Crystal & Space group & System & Method & Remark & Result \\
\hline
β-gallium(III) oxide & - & Hf_Ga–v_Ga center, charge -1, spin 1/2, on the Ga site with 4 O at a mean 1.84 Å and the Ga site with 4 O at a mean 1.84 Å, about Cs symmetry, nucleus: Ga with 4 O at 1.83 to 1.86 Å, 4.28 Å from the atom with the most spin & HSE06 hybrid DFT & this charge is never the stable one; the isotropic part lacks core polarization & principal ⁶⁹Ga hyperfine value (smallest in size) -3.85 MHz; principal ⁶⁹Ga hyperfine value (middle in size) -4.68 MHz; principal ⁶⁹Ga hyperfine value (largest in size) -4.80 MHz \\
excess oxygen atom in a-Ru70Ta30 & - & in one cell, at the most stable site, with nearby atoms Ta 2.02, Ta 2.07, Ta 2.09, Ru 2.27 Å away, without zero-point energy & r2SCAN meta-GGA & not checked against measurements; the glass itself settled at a site, which makes this unsure; a most stable site has a host atom moved to another place, and a lower one may have been missed; a learned potential made the glass & solution energy at the most stable site (per atom, from triplet O2 gas) -2.62 eV \\
O-atom adlayer on CoSi2(110) (Co/Si-terminated) & - & θ_O = 4.9 atoms/nm² & r2SCAN+rVV10 on rescaled rev-vdW-DF2 geometries & the same calculation in rev-vdW-DF2 missed its lab check on pure metals & mean adsorption energy per O atom (O taken from gaseous H2O minus H2, negative if exothermic) -1.26 eV \\
N at an O vacancy near the interface of amorphous Al2O3 with ZnO(11-20) & - & within ZnO, 0.5 Å from interface no. 1 & HISS & one site in one model; a metastable level in HSE06; the defect moves or rebonds away from this site; an unsure charge correction; its depth differs with its charge; the same calculation in HSE06 missed its lab check & transition level above valence band of ZnO (+5/+4) 1.37 eV \\
the reaction WCl6* + Si* → WCl5* + SiCl* on Si-terminated tetragonal WSi2(112) precovered with 14.5 Si per nm² & - & 1.24 nm² cell & rev-vdW-DF2 & this method missed its lab check on clean surfaces' barriers; the surface itself rearranges; the search may have missed a lower arrangement of the layer & energy of the transition state less that on the clean surface, both relative to the gas 0.34 eV \\
rutile titanium dioxide & - & point defect Os_Ti, charge +1, spin 3/2, about D2h symmetry, nucleus: Ti with 6 O at 1.89 to 2.01 Å, 3.02 Å from the atom with the most spin, mean of 2 alike & HSE06 hybrid DFT & not checked against measurements & quadrupole coupling eQVzz/h of ⁴⁷Ti -16.8 MHz; field-gradient asymmetry η 0.18 \\
amorphous mixed oxide of indium, gallium and zinc in the atomic proportions 4:2:3 & - & O atom (bonded to 2 In, 1 Ga and 1 Zn; 3.02 Å from the defect) at an O vacancy holding one H (charge -1; as H on metal; the missing O was bonded to 1 In, 1 Ga and 1 Zn; nearest metals Ga at 1.8 Å, Zn at 2.5 Å, In at 2.6 Å, Zn at 3.0 Å and In at 3.5 Å) & LAK on r2SCAN geometries & such values missed their lab check; a learned potential made the glass; it may ionize in a larger cell; metals trap two of the electrons, and in HSE06 such forms are almost never as stable as charge +1 & quadrupole coupling C_Q of ¹⁷O 2.64 MHz \\
β-Si3N4(0001) with NH2 at 6.0 × 10¹⁴ cm⁻² and NH at 6.0 × 10¹⁴ cm⁻² & - & reaction N-H* + Al(NMe2)3 → N-Al(NMe2)2* + HNMe2 (first ligand exchange), slab area 1.50 nm² per cell & r2SCAN+rVV10 & - & highest occupied level of the slab (before the step, relative to vacuum) -4.24 eV; lowest unoccupied level of the slab (before the step, relative to vacuum) -0.54 eV; change in the cell's outward dipole (at the transition state, from the surface before the step) -0.31 e Å \\
the reaction MoO2Cl2* → MoOCl2* + O* on Si-terminated Mo3Si(110) precovered with 7.4 CH3 per nm² & - & 1.35 nm² cell & rev-vdW-DF2 & this method missed its lab check on clean surfaces' barriers; the surface itself rearranges; the layer rearranges into a higher form than its reference, and a lower one may exist; the layer has a lower arrangement that the search missed; the barrier may be far too high, as the path may not begin at the reactant's lowest pose; the barrier may be far too high, as the top wasn't joined to the reactant; no saddle, as the path falls straight to the products & energy of the proposed path's top above the adsorbed reactant 0.74 eV \\
N_O point defect close to the interface of amorphous HfO2 on amorphous SiO2 & - & z = 0.7 Å into a-HfO2 (z = 0 at interface 1), bonding neighbors: 1 Hf, 1 Si & HSE06 hybrid DFT & one site in one model; a metastable level; this method missed its lab check & transition level above valence band of amorphous SiO2 (0/-1) 2.40 eV; transition level below conduction band of amorphous SiO2 (0/-1) 5.07 eV \\
bare W(110) plus 14.2 F/nm² & - & one impact of a neutral 25 eV Ar atom, incidence 0° from the normal, target 0.1 Å from the outermost atom, F, straight path 0.08 Å from F elevated 1.6 Å above the top and 1.37 Å from W at the top, T_slab = 0 K, depth counted down from the host's highest atom, negative above & r2SCAN molecular dynamics & one trajectory, not a mean & distance from the projectile to its nearest atom (at 79.3 fs) 2.61 Å; distance from the projectile to its nearest atom (at 106.2 fs) 2.83 Å; distance from the projectile to its nearest atom (at 132.3 fs) 2.95 Å; distance from the projectile to its nearest atom (at 158.2 fs) 3.29 Å \\
MgO & Fm-3m & B on Mg's site, net spin 1 μB at charge 0 and 0 μB at charge -1 & HSE06 hybrid DFT & one vibration describes it poorly; such barriers missed their lab check, and real ones can be far lower & classical capture barrier from the configuration-coordinate curves (electron capture at charge 0) 0.72 eV \\
6-layer stack of BN in Ab Bc Ab Ca Ab Bc stacking & - & anion positions in capital letters, lowest atomic plane first & rev-vdW-DF2 & not checked against measurements & lattice constant (fixed at the lone layer's) 2.509 Å; electrostatic potential step (vacuum above minus below) 133.1 mV; out-of-plane 2D polarization (positive upward) 1.178 pC/m \\
wet-etch step in which HF in water breaks the In-As bond of the InAs cluster model In(OH)2(H2O)-AsH2 & - & plus 6 explicit H2O, etchant conc. 1 M, route beginning with attachment of the incoming group to the metal & ωB97M-V/C-PCM//B3LYP-D4 & this method missed its lab check; the metal has fewer neighbors than in many solids, so may react far more easily than its film; the metal may hold too few waters; ωB97M-V's barriers on metals are below measured ones & Gibbs energy barrier at 25 °C (largest rise from the reactants or any minimum reached first, even off the path) 114.5 kJ/mol; log10 of the Eyring rate per bond in s⁻¹ (25 °C, 1 mol/L of etchant) -7.3 \\
α-cristobalite SiO2(101) with 4.9 single silanols per nm² & - & band of the bend of OH bonded to Mo and Si (one mode per cell) at the reacting site after the step O-MoOCl3* + H → O-MoOCl2* + HCl (earlier: MoOCl4 binds at O-H and loses Cl as HCl), 1.6 nm² cell & rev-vdW-DF2 & not checked against measurements; the product may have lower forms & infrared intensity (per cell, field normal to the surface) 88 km/mol \\
orthorhombic antipolar Hf0.5Zr0.5O2 (space group No. 61, Pbca) containing gadolinium on 12.5% of its cation sites and charge-balancing oxygen vacancies on 3.12% of its O sites & - & coherent with the (111) plane of the polar phase at -2% biaxial strain, in its own most stable orientation, one SQS supercell (Hf14Zr14Gd4O62) & r2SCAN+rVV10 & - & effective coordination number of O 3.4; mean bond length of O 2.137 Å \\
(CH3)3CNH2* dissociating to CH3C(CH2)(CH3)NH2* + H* on Ir(111) at 2.5 Me-amd/nm² & - & 1.61 nm² cell, Me-amd: N,N'-dimethylacetamidinate & harmonic transition-state theory on RPBE//rev-vdW-DF2 & may be too fast, as any rise to the separated fragments isn't counted; the reactant is unbound in this method, so this means little & log10 of the forward rate constant in s⁻¹ (200 °C) 3.1; log10 of the forward rate constant in s⁻¹ (300 °C) 4.8; log10 of the forward rate constant in s⁻¹ (400 °C) 5.9 \\
Ru(hfac)2(CO)2/Al(CH3)3 thermal ALD of Ru on Ru(0001) & - & doses: 10 Pa for 2 s then 100 Pa for 10 s, with 5 s purges, hfac: hexafluoroacetylacetonate & a mean-field microkinetic model on optB88-vdW//rev-vdW-DF2 (worse than guessing on published processes) & this model missed its lab check; the model has no sink for the precursor's carbon, so any that stays limits growth; no growth of Ru, with solid AlF3 favoured; that may be false, as this functional puts deposition too far uphill & net Ru growth per cycle (200 °C) 0.00 atoms/nm² \\
wurtzite Al0.75Sc0.25N with Zn on 4.17% of the cation sites and Si on 4.17% of the cation sites & - & stress-free, one quasi-random Al32Sc12Si2Zn2N48 cell, uniform polarization reversal through the layered hexagonal structure & r2SCAN+rVV10 & this method missed its lab check; real films switch at far lower fields & intrinsic coercive field from the path's steepest slope (forward) 18.0 MV/cm; intrinsic coercive field from the path's steepest slope (backward) 17.8 MV/cm \\
zirconium disilicide & Cmcm, no. 63 & point defect P_i, lowest-energy site, kick-out configuration with P on the Si site, P coordinated by 3 Si and 4 Zr, host Si displaced from lattice sites, P from PH3 releasing H2 & r2SCAN meta-GGA & not checked against measurements & solution energy (without zero-point energy) 2.98 eV; solution energy (with zero-point energy) 2.79 eV \\
gaseous C3H8 & - & name: propane & G0W0@ωB97X-D3(BJ)//ωB97X-D3(BJ) & - & binding energy of occupied level 7 (counted from the highest, with levels of like energy grouped) 19.8 eV \\
vitreous GeSe & - & reaction Ge-Ge + H2O → Ge-OH + H-Ge of one molecule with one Ge-Ge bond, one typical bond, r = 2.5 Å, attacked Ge with CN_Se = 2 and CN_Ge = 2, leaving Ge with CN_Se = 2 and CN_Ge = 2, leaving-atom angles to the bond 92°/99°/144° & PBE0-D3(BJ) on r2SCAN+rVV10 geometries & the same calculation in r2SCAN+rVV10 missed its lab check on reaction energies; a learned potential made the glass & reaction energy (from the free gas and the empty glass, negative if favourable) 0.73 eV \\
boron phosphide & F-43m, no. 216 & P-site N at the 30° B-core Shockley partial, Burgers vector 1/6⟨112⟩, line along ⟨110⟩, glide plane (111), core structure: glide set, with its core atoms paired along the line, one defect per 12.8 Å of line & HSE06 on r2SCAN geometries & the same calculation in r2SCAN missed its lab check in Si & binding energy to the dislocation (positive if they attract, Fermi level 0.16 eV above the valence band) 0.65 eV; binding energy to the dislocation (positive if they attract, Fermi level 1.69 eV above the valence band) 0.65 eV \\
wurtzite aluminum nitride & P6_3mc, no. 186 & Hf_Al–O_N center, charge -1, spin 1/2, about Cs symmetry, nucleus: Al with 4 N at 1.88 to 1.89 Å, 5.32 Å from the atom with the most spin, mean of 2 alike & PBEsol on HSE06 geometries & the isotropic part lacks core polarization & isotropic ²⁷Al hyperfine coupling a 19.9 MHz; axial ²⁷Al hyperfine coupling b (A∥ = a + 2b) 1.23 MHz \\
hydroxylated monoclinic HfO2(-111) surface (2.3 terminal OH/nm², 2.3 bridging OH/nm²) & - & Co atom (bonded to N and 3 C) of intact adsorbed Co(CO)3(NO), coverage = 0.76/nm2 & r2SCAN ΔSCF on r2SCAN+rVV10 geometries & not checked against measurements; a bond of the surface opens; less sure for a transition metal in a compound & core-level Co 2p3/2 binding-energy shift (relative to Co bonded to N and 3 C in gaseous Co(CO)3(NO)) -1.69 eV; initial-state part of the Co 2p3/2 shift (relative to Co bonded to N and 3 C in gaseous Co(CO)3(NO)) -0.42 eV; final-state (screening) part of the Co 2p3/2 shift (relative to Co bonded to N and 3 C in gaseous Co(CO)3(NO)) -1.27 eV \\
gas-phase dissociation VO(OEt)3 → VO(OEt)2 + OEt & - & - & B2GP-PLYP-D3(BJ)//ωB97X-D3(BJ) & not checked against measurements; a structure keeps a stray imaginary mode & bond dissociation energy at 0 K 4.10 eV \\
Al on P's site in free-standing monolayer phosphorene & - & - & dielectric-dependent range-separated hybrid r2SCAN & - & most stable charge with Fermi level in mid gap 0.00 e; highest stable charge 0.00 e; lowest stable charge -1 e \\
bare hex-La2O3(0001) & - & ordered monolayer of the phosphonic acid C6H7O3P (R-PO(OH)2 → RPO3H* + H*, R = phenyl, H* on a surface anion), coverage 3.74 molecules nm⁻², 2 per surface cell & r2SCAN+rVV10 on rev-vdW-DF2 geometries & this kind of calculation missed its lab check; such changes were mostly too negative; protons moved, so the layer isn't quite the equation's product; includes a rearrangement of the surface & change in work function on coating (the step in the vacuum level, with no band bending) -0.14 eV \\
4H-silicon carbide & P6_3mc, no. 186 & Cl_C–F_i center, at the h site of C, total magnetic moment 0 μ_B for q = 0 and 1 μ_B for q = -1, metastable configuration for q = 0 & HSE06 hybrid DFT & a lower electronic state was found; such energies were too low in their lab check & vertical photoionization energy (electron release from charge -1) 0.76 eV; vertical emission energy if radiative (hole capture at charge -1) 2.38 eV \\
ligand loss from adsorbed Rh(cyclo[C(CHCH3)CHCHCHCH])(chd) to give Rh(chd)* and cyclo[C(CHCH3)CHCHCHCH]* on Rh(211) & - & chd: 1,3-cyclohexadiene & harmonic transition-state theory on optB88-vdW//rev-vdW-DF2 & the same calculation in rev-vdW-DF2 missed its lab check on barriers; an adsorbate's ring lies on the surface, and has nearly left its metal & log10 of the forward rate constant in s⁻¹ (200 °C) 8.1; log10 of the forward rate constant in s⁻¹ (300 °C) 8.9; log10 of the forward rate constant in s⁻¹ (400 °C) 9.4 \\
gas-phase ion-pair formation e⁻ + VH(OEt)3 → V(OEt)3⁺ + H⁻ + e⁻ & - & - & PBE0-D3(BJ)//ωB97X-D3(BJ) & not checked against measurements & thermochemical threshold energy at 0 K 7.89 eV \\
Ge(110):H (1 H per top Ge) & - & etch step (*Ge)(*GeH)GeF2 + HF(g) + HF(g) → (*GeH)GeF3 + *GeH + HF(g) (HF breaking the Ge-Ge back bond, with a second HF as the proton's relay; once the site has reacted with 1 HF), supercell cross-section 1.36 nm² & HSE06-D3(BJ)//r2SCAN+rVV10 & r2SCAN+rVV10 missed its lab check on barriers; a higher saddle may lie on the way; the relay never takes the proton & activation barrier (from the adsorbed state) 1.85 eV; transition-state energy (relative to the separated reactants) 1.00 eV; reverse barrier (from an intermediate) 1.81 eV \\